Computed values

tetragonal Cd$_{9}$O$_{2}$S$_{7}$ (space group No. 115) was studied in r2SCAN, where its magnetic moment per atom equals 0.00 μ_B/atom.